bixbyite indium sesquioxide, Li-on-In substitution (Li_{In}), C2-symmetric In site, q = +1, 1 unpaired electron(s), no free-carrier scattering, 1×10²⁰ cm⁻³ by HSE06 (partly with r2SCAN force constants) + T-matrix and Boltzmann transport (remark: the same calculation in r2SCAN missed its lab check on dopants that give free carriers; the defect's scattering is probably a little low; leaves out scattering by the defect's spin or reorientation; rough, as an atom is too loosely held to be harmonic) => lattice thermal conductivity at 300 K (free paths limited by boundaries to 20 nm) 3.18 W/(m K), lattice thermal conductivity at 300 K (free paths limited by boundaries to 100 nm) 4.89 W/(m K), lattice thermal conductivity at 300 K (free paths limited by boundaries to 1000 nm) 7.92 W/(m K)
amorphous Ga-Zn mixed oxide with a molar Ga-to-Zn ratio of 1:2, Zn atom (bonded to 4 O; 2.87 Å from the defect) at interstitial H (charge +1; as a hydroxyl; nearest metals Zn at 2.4 Å, Zn at 2.4 Å, Zn at 2.4 Å, Ga at 2.6 Å and Zn at 2.8 Å) by r²SCAN (remark: such values missed their lab check; a learned potential made the glass; includes a lasting rearrangement of the glass) => quadrupole coupling C_Q of ⁶⁷Zn 26.9 MHz, field-gradient asymmetry η 0.15
borosilicate glass with a 4:15 molar ratio of boron to silicon (model composition Si30B8O72), one He atom, at one cell's bottleneck, in a ring of 8 Si, 2 B and 10 O atoms, centred 2.48 Å from the nearest atom of the undisturbed glass, closest contact He to O 2.55 Å by r2SCAN+rVV10 (remark: not checked against measurements; the glass is a bond-switching model) => barrier to permeation (highest point of the easiest path through the glass, relative to the free gas) 0.07 eV, barrier to diffusion (highest point of the easiest path through the glass, relative to the lowest site) 0.11 eV, zero-point correction to the barrier to permeation 0.03 eV
Si-N bond scission by aqueous HF in SiF3-N(SiH3)2 (a model cluster for Si3N4), associative attack at 1 molar etchant, with 2 more water molecules included explicitly by LC-ωPBE-D3(BJ)/SMD//B3LYP-D4 (remark: this method missed its lab check; no saddle was found, so a constrained structure stands in for it) => Gibbs energy of the fourth transition state relative to the separated reactants (Si-N breaks, 25 °C) -5.2 kJ/mol
bare GaAs(110) with an in-plane strain of +3.0%, reaction PH3(g) → PH2* + H* (dissociative adsorption; PH2 goes to the Ga atom and H to the As atom) at two bonded surface atoms (bare Ga and bare As), in-plane supercell area 1.44 nm² by transition-state theory on rev-vdW-DF2//r2SCAN+rVV10 (remark: r2SCAN+rVV10 missed its lab check on barriers) => log10 of the rate of crossing the barrier in s⁻¹ (from the gas at 1 Torr, per free site, 400 °C) -2.1, log10 of the rate of crossing the barrier in s⁻¹ (from the gas at 1 Torr, per free site, 550 °C) -1.2, log10 of the rate of crossing the barrier in s⁻¹ (from the gas at 1 Torr, per free site, 700 °C) -0.6, log10 of the rate constant of crossing the barrier in s⁻¹ (from the adsorbed state, 400 °C) 3.6, log10 of the rate constant of crossing the barrier in s⁻¹ (from the adsorbed state, 550 °C) 5.2, log10 of the rate constant of crossing the barrier in s⁻¹ (from the adsorbed state, 700 °C) 6.3
amorphous Si3N4 with F and NH surface densities of 4.3 and 4.3 nm⁻², respectively, etch step (*N)SiF3 + H(g) → *N• + SiHF3(g) (H• breaking the last Si-N back bond, from the Si side; once the site has reacted with 2 HF), reacting Si (initial bonds F 1.57, F 1.58, F 1.58, N 1.67 Å, 1.67 Å bond broken), 1.16 nm² cell area by HSE06-D3(BJ)//r2SCAN+rVV10 (remark: not checked against measurements; one patch of a glass that a learned potential made; one site of one small amorphous model; the surface is metastable, as it has a lower form) => adsorption energy before reaction (negative if bound) -0.05 eV
(010) surface of fluorinated β-Ga2O3, 11.6 F atoms/nm², ligand transfer F* + SiCl2(CH3)2 → Cl* + SiFCl(CH3)2, which hands Cl to a top Ga atom (originally bonded to 3 F and 2 O), 1.37 nm² slab cell by ωB97M-V//r2SCAN+rVV10 (remark: not checked against measurements; the surface is metastable, as it has a lower form) => adsorption energy before reaction (negative if bound) -0.94 eV, reaction energy (from the separated reactants to the adsorbed products, before desorption) -1.22 eV
reaction Ru(CH2CHCHCH2)(PhEt)* → Ru(CH2CHCHCH)(PhEt)* + H* on Ru(0001) precovered with 7.5 H per nm², 1.59 nm² cell, PhEt: ethylbenzene by RPBE//rev-vdW-DF2 (remark: a bond is so stretched that an adsorbate may be little more than its pieces; the barrier may be far too high, as the path may not begin at the reactant's lowest pose) => activation barrier from the adsorbed reactant 0.87 eV
O vacancy with Mg in place of Hf beside it near the interface of amorphous HfO2 on amorphous In2O3, 0.6 angstroms inside the In2O3 (amorphous) from interface 1 by HISS (remark: one site in one model; a nearby site is lower; a lower state of another sort isn't counted; involves a charge at which the stack's own anions bond to each other; the same calculation in HSE06 missed its lab check) => transition level above valence band of amorphous In2O3 (+2/0) 1.85 eV
reaction AlH(N(CH3)2)2* → AlH(N(CH3)2)* + N(CH3)2* on Al-terminated Ni2Al3(10-11) by harmonic transition-state theory on RPBE//rev-vdW-DF2 => log10 of the forward rate constant in s⁻¹ (200 °C) 6.5, log10 of the forward rate constant in s⁻¹ (300 °C) 7.8, log10 of the forward rate constant in s⁻¹ (400 °C) 8.6, log10 of the backward rate constant in s⁻¹ (300 °C, per site at unit coverages) 6.5, log10 of the reaction probability per collision from the gas (300 °C) 0.0
adsorbate-free Ta(110), surface Ta atom (bonded to 10 Ta, and to F of the adsorbate; 0.1 Å above the adsorbate-free surface's top heavy atom; one of 5 alike) beside reacted SF6 (split into FS (on Ta) and 5 × F (on Ta)), adsorbed at a surface density of 0.81 × 10¹⁴ per cm² by r2SCAN ΔSCF on r2SCAN+rVV10 geometries (remark: its lab check passed, but had no case like this; other products may be lower) => core-level Ta 4f7/2 binding energy (from the Fermi level, calibrated to one measured line) 22.25 eV, core-level Ta 4f7/2 binding-energy shift (relative to the substrate's own line) 0.69 eV, initial-state part of the Ta 4f7/2 shift (relative to the substrate's own line) 0.79 eV, final-state (screening) part of the Ta 4f7/2 shift (relative to the substrate's own line) -0.10 eV
amorphous In-Zn oxide (In:Zn = 1:2), O atom (neighbours Zn at 2.01 Å (which has 4 O), Zn at 2.01 Å (4 O), Zn at 2.04 Å (4 O), In at 2.21 Å (6 O)), defect-free, quenched sample 7, 1 eV broadening, energy scale calibrated to ZnO's measured peak by r2SCAN with a full core hole (remark: such values missed their lab check; a learned potential made the glass) => onset of the O K-edge absorption (where the cross-section reaches 0.25 Mb) 532.05 eV, centroid of the O K-edge absorption (over 528 to 548 eV) 538.05 eV, peak energy of the O K-edge absorption (the only peak) 534.4 eV
α-cristobalite SiO2(101) slab bearing 4.9 single silanols (≡Si-OH) per square nanometer of surface, band of the bend of CH bonded to two C and Hf (the 5th highest in wavenumber of 5 such; 3 modes per cell) at the reacting site before the step O-Hf(C5H5)(OH)2* + H2O → O-Hf(OH)3* + CpH (earlier: HfCp(NMe2)3 binds at O-H and loses NMe2 as HNMe2, then H2O replaces the grafted group's NMe2 with OH, releasing HNMe2 (twice)), 1.6 nm² per periodic cell by PBEsol (remark: such values missed their lab check in r2SCAN+rVV10) => harmonic wavenumber (intensity-weighted mean) 790 cm-1
reaction Co(acac)3* → Co(acac)2* + acac* on Si-terminated CoSi2(111) precovered with 4.0 Si per nm², 1.49 nm² cell, acac: acetylacetonate by RPBE//rev-vdW-DF2 (remark: the surface itself rearranges; DFT didn't follow the whole path) => reverse activation barrier from the separately adsorbed products 0.85 eV
Ru substituting for Co at the coincidence interface of Si-terminated CoSi2(111) with Si-terminated 3C-SiC(111), one solute atom per 1.10 nm², matched at 9:13 surface cells, rotated by 13.9°, SiC strained by 1.5% and 1.5% by RPBE (remark: the same calculation in r2SCAN missed its lab check; an idealized interface, with no sites tried inside the SiC) => Rice-Wang change in the work of separation per solute atom (negative if embrittling) (solute on the CoSi2 fracture surface) 0.21 eV
interstitial C defect in the near-interface region of a SiO2/4H-SiC(11-20) stack, in a-SiO2, 4.6 Å from interface 2, bonded to 1 O + 1 Si for q = +2 and 1 O + 2 Si for q = -2 by HISS (remark: one site in one model; a metastable level in HSE06; includes a wider rearrangement of the stack; the same calculation in HSE06 missed its lab check) => transition level above valence band of 4H-SiC (+1/0) 0.54 eV
Cu on the Al site at the coincidence interface between Al3Sc(111) and N-terminated TaN(0001) in the WC structure, substituting on the most compressed Al site, one solute atom per 0.87 nm², matched at 1:4 surface cells, rotated by 0°, TaN strained by -1.6% and -1.6% by r²SCAN (remark: not checked against measurements; an idealized interface, with no sites tried inside the TaN) => segregation energy from a substitutional site in bulk Al3Sc (negative if bound) 0.69 eV
C diffusion along the coincidence interface of Rh(111) with N-terminated wurtzite AlN(000-1), matched at 4:3 surface cells, rotated by 30°, AlN strained by -0.1% and -0.1% by RPBE (remark: the same calculation in r2SCAN missed its lab check; an idealized interface) => migration barrier of the interstitial C (along [-101]) 1.31 eV, migration barrier of the interstitial C (along [1-21]) 1.31 eV
hexagonal AlN (P63mc) with Sb substituting for 2.78% of the N atoms (1.3×10²¹ cm⁻³), periodic neutral impurities, r2SCAN lattice of the undoped host, spin-orbit coupling neglected by LAK on r2SCAN geometries (remark: not checked against measurements) => number of free carriers per dopant in the host's bands 0.00
regular Si-Si bond with added H and F near the interface of SiO2 on Si0.75Ge0.25(001) strained to Si, z = 1.6 Å into Si0.75Ge0.25, with z = 0 at interface 1 by HISS (remark: one site in one model; its depth differs with its charge; not checked against measurements) => passivation reaction energy (negative if exothermic) exchanging atoms with H2 molecules and F2 molecules (Fermi level at mid-gap of Si0.75Ge0.25) -4.03 eV, passivation reaction energy (negative if exothermic) from HF (Fermi level at mid-gap of Si0.75Ge0.25) -0.99 eV
ordered Sc0.125Al0.875N [Cm], Pt-on-Sc substitution (Pt_{Sc}), chemically ordered alloy by HSE06 (remark: spin-orbit coupling matters here, and is left out; less sure for a partly filled d or f shell; the host's gap may be too narrow) => transition level above valence band (+2/+1) 1.00 eV, transition level below conduction band (+2/+1) 4.35 eV, transition level above valence band (+1/0) 1.83 eV, transition level below conduction band (+1/0) 3.51 eV, transition level above valence band (0/-1) 2.99 eV, transition level below conduction band (0/-1) 2.36 eV
H-terminated 4H-SiC(0001) (one H per surface Si atom), etch step (*C)2Si(OH)2 + H2O(g) + H2O(g) → (*C)Si(OH)3 + *CH + H2O(g) (H2O breaking the Si-C back bond, with a second H2O as the proton's relay; once the site has reacted with 1 H2O), A_cell = 0.98 nm² by HSE06-D3(BJ)//r2SCAN+rVV10 (remark: r2SCAN+rVV10 missed its lab check on barriers; a higher saddle may lie on the way; on the hexagonally stacked one of this polytype's two terraces) => activation barrier (from the adsorbed state) 2.87 eV, transition-state energy (relative to the separated reactants) 1.90 eV, reverse barrier (from the adsorbed products) 2.80 eV
gas-phase HBr activation by RhH(CO)3 through oxidative addition to yield RhH2Br(CO)3 by r2SCAN-D4//ωB97X-D3(BJ) (remark: the same calculation in ωB97M-V missed its lab check on transition metals' reaction enthalpies) => reaction enthalpy at 298 K -64.6 kJ/mol
Al0.25Ga0.75N/GaN(0001) with the Al0.25Ga0.75N coherently strained to the substrate, Ga atom (bonded to 4 N at 1.95 to 1.96 Å; 3.4 Å from the defect's centre; 4.2 Å into the Al0.25Ga0.75N from the interface at the Ga face (0001) of GaN) (the lower in binding energy of 2 such) at interstitial H (charge +1; 5.3 Å into the Al0.25Ga0.75N from the interface at the Ga face (0001) of GaN) in a stack by HSE06 ΔSCF (remark: atoms' shifts narrowly missed their lab check; one small model of the interface; the alloy is an ordered stand-in; includes this model's interface dipole) => core-level Ga 2p binding-energy shift (relative to the mean line inside the GaN without the defect) 0.43 eV